First-principles data

At the HSE06 level, Sn_Ge in Ge (remark: shallow levels aren't counted) shows a most favorable charge state for all E_F from VBM to CBM of 0 e.

According to HSE06, a Zr_In-Si_In pair in bixbyite In2O3 (remark: shallow levels aren't counted) has a most favorable charge state for all E_F from VBM to CBM of 2 e.

At the HSE06 level, a Si_Zn-Li_Zn pair in ZnO (remark: shallow levels aren't counted) shows a most favorable charge state for all E_F from VBM to CBM of 1 e.

According to HSE06, Te_As in GaAs (remark: shallow levels aren't counted) has a most favorable charge state for all E_F from VBM to CBM of 1 e.